DFT results

crystal; space group; system; functional; result
AlCr2TiN4; No. 166; -; DFT-r2SCAN; magnetic moment per atom 0.00 μB per atom
Li2HfTeO6; No. 146; -; the RPA on the volume (on r2SCAN's orbitals); V_RPA 11.34 A^3/atom
Li2Cr3Si3; P63/mcm; -; DFT-r2SCAN; magnetic moment per atom 0.00 μB per atom
Fe8Al; No. 148; (10-11) face; DFT-r2SCAN; surface energy 2.50 J m⁻²
NbSn2Bi; No. 12; -; r2SCAN+rVV10; magnetic moment per atom 0.00 μB per atom
Na3Cd4SbS8; No. 215; -; r2SCAN+rVV10; magnetic moment per atom 0.00 μB per atom
Cu3V4O12; No. 204; -; DFT-r2SCAN; enthalpy of formation -1.96 eV/atom
Ba3RhSe5; No. 12; -; DFT-r2SCAN; computed Eg 0.00 eV